* anatase polymorph of TiO2, (112) film at +2% biaxial strain, space group C2/c, the ideal anatase cell's axes a ≤ b: GGA-PBEsol (remark: the same calculation in PBEsol on the r2SCAN+rVV10 structure missed its lab check) high-frequency dielectric constant along a 6.87, bb component of the electronic dielectric tensor 6.87, clamped-ion dielectric constant in the c direction 6.34
* amorphous InGaZnO4 of low density (4.75 g/cm³), Ga atom (bonded to 4 O; 2.94 Å from the defect) at interstitial H (charge -1; as a hydroxyl; nearest metals Zn at 2.5 Å, In at 2.8 Å, Ga at 2.9 Å, In at 2.9 Å and Ga at 3.5 Å): LAK on r²SCAN geometries (remark: such values missed their lab check; a learned potential made the glass; it may ionize in a larger cell; metals trap two of the electrons, and in HSE06 such forms are almost never as stable as charge +1; includes a lasting rearrangement of the glass) ⁷¹Ga C_Q -7.9 MHz
* isolated Ca⁰–Ti⁰ atom pair, lowest electronic state found, classical scattering by the repulsive part of the potential, Ca striking Ti at rest, by laboratory energy: scalar-relativistic r²SCAN (remark: not checked against measurements) nuclear stopping cross-section Sn(E) at E = 184 eV 305 eV Å², nuclear stopping cross-section Sn(E) at E = 551 eV 526 eV Å², nuclear stopping cross-section Sn(E) at E = 1837 eV 877 eV Å², nuclear stopping cross-section Sn(E) at E = 5512 eV 1210 eV Å²
* CHNH2 adsorbed on Si-terminated ZrSi2(021) (axes c < a < b): RPBE//rev-vdW-DF2 (remark: the same calculation in rev-vdW-DF2 missed its lab check) formation energy relative to CH4(g), NH3(g) and H2(g) 1.50 eV
* bare, distorted (100) surface of cubic TaN, surface Ta atom (bonded to 5 N, and to C of the adsorbate; 0.6 Å below the adsorbate-free surface's top heavy atom) beside reacted hexafluorobutadiene (split into C4F2 (on N and Ta) and 4 × F (on Ta)), coverage 0.65 per nm²: r²SCAN ΔSCF on r²SCAN+rVV10 geometries (remark: its lab check passed, but had no case like this; the thin slab distorts; the surface is metastable, as it has a lower form; the slab is probably too thin, so it may be 0.4 eV off; its calibration, in a metal, may not carry over; other products may be lower) Ta 4f7/2 core-level binding energy relative to EF (calibrated against one experimental peak) 23.95 eV
* a-InGaZnO (In:Ga:Zn = 2:2:1), O atom (bonded to 1 In and 2 Ga; 2.87 Å from the defect) at interstitial H (charge -1; as a hydroxyl; nearest metals Zn at 2.4 Å, In at 2.7 Å, In at 2.8 Å, Ga at 2.9 Å and In at 3.1 Å): r²SCAN (remark: not checked against measurements; a learned potential made the glass; metals trap two of the electrons, and in HSE06 such forms are almost never as stable as charge +1; without the cell's charged background, about 0.2 eV higher per unit of positive charge; with the core hole its sign may differ) initial-state chemical shift of the O 1s binding energy from its mean in the defect-free film -0.49 eV, initial-state oxygen 1s core-electron binding energy minus that of the same atom without the defect -0.06 eV
* clean Rh(111) surface, surface Rh atom (bonded to 9 Rh, and to O of the adsorbate; 0.1 Å above the adsorbate-free surface's top heavy atom) beside the adsorbed product of the step MoO2Cl* → MoO2* + Cl* (earlier: MoO2Cl2 dissociates at its bond to Cl), coverage 1.01 per nm²: PBEsol ΔSCF on r²SCAN+rVV10 geometries (remark: its lab check passed, but had no case like this; the product may have lower forms) Rh 3d5/2 core-level binding energy relative to EF (calibrated against one experimental peak) 307.13 eV, Rh 3d5/2 BE shift from the substrate signal -0.09 eV
* Si(001)-(2×1):H with a single C atom directly beneath the reaction site, reaction Ge2H6(g) + H* → GeH3* + GeH4(g) (exchange with a surface group; the molecule's Ge atom gives one of its own H atoms to the leaving group, and takes the surface's) at a surface Si atom, 2.36 nm² cell: ωB97M-V//r²SCAN+rVV10 (remark: not checked against measurements) pre-reaction adsorption energy, negative when bound -0.48 eV, E_rxn (separated products vs. separated reactants) -0.14 eV, energy change from separated reactants to products still adsorbed on the surface -0.35 eV, ΔE_des of the gaseous product 0.21 eV
* dissociation of adsorbed SiCl2CH3 into adsorbed CH3 and SiCl2 on the Si-terminated (112) surface of tetragonal WSi2: harmonic transition-state theory on optB88-vdW//rev-vdW-DF2 (remark: the same calculation in rev-vdW-DF2 missed its lab check on barriers; only an estimate, as no saddle converged) log10 of the forward rate constant in s⁻¹ at 200 °C 0.3, log10 of the forward rate constant in s⁻¹ at 300 °C 2.3, log10 of the forward rate constant in s⁻¹ at 400 °C 3.8, common logarithm of the rate constant of the back reaction in s⁻¹ per site, at 300 °C and unit coverages 1.1
* β1-ZnNi in P4/mmm, #123: GGA-PBEsol (remark: not checked against measurements) ħ²ω_p² (Drude, E ∥ a) 30.1 eV², (ħω_p,c)² 62.9 eV²
* the aqueous equilibrium [MoO2(O2)(H2O)2] ⇌ [MoO2(O2)(OH)]⁻ + H2O + H⁺, ligand, in any protonation state: peroxide: PBE0-D3(BJ)/SMD//B3LYP-D4 with 12 explicit outer waters (remark: the same calculation in ωB97M-V/SMD missed its lab check; the method's mean absolute error on like measurements is 2.2 log units) pK_a at 25 °C 0.1
* a single Cu adatom on Ta(110) with Si in a quarter of its top layer: RPBE (remark: the same calculation in r2SCAN+rVV10 missed its lab check on metal adatoms; the added element's arrangement is assumed) adsorption energy relative to the free atom (negative = bound) -3.236 eV